Simulation summary

crystal; symmetry; functional; remark; formation energy per atom [eV atom⁻¹]; measured
luzonite-type AlGa3As4; -; PBEsol; -; -0.34; -
1T-HfSe2; P-3m1; r2SCAN+rVV10; doubtful: it includes the strain energy of another functional's geometry; -1.56; -
BiNbTe4; Pmn21; LDA; doubtful: it includes the strain energy of another functional's geometry; -0.19; -
hexagonal MnFeP; P-62m; LDA; doubtful: it includes the strain energy of another functional's geometry; -0.56; -
HfZrO4; Pc; AM05; doubtful: it includes the strain energy of another functional's geometry; -3.52; -
Ag2CuSn; Pmn21; PET-MAD-S 1.6 (machine-learned potential); -; 0.09; -
B1 LiBr; -; r2SCAN; -; -1.83; formation enthalpy -350.2 kJ/mol (298 K)
In4TeSeS2; Cm; PET-OMAD-S+D3(BJ) (machine-learned potential); -; -0.44; -
CdO; F-43m; PBE; -; -0.99; CdO (Fm-3m): formation enthalpy -258.35 kJ/mol (single crystal, 298 K)
In3AlN4; Pm; PET-MAD-S 1.6 (machine-learned potential); -; -0.44; -
LaTiSi2; Pmc21; PBE; -; -0.50; -
GeSb2Se4; R3m; r2SCAN; doubtful: it includes the strain energy of another functional's geometry; -0.22; -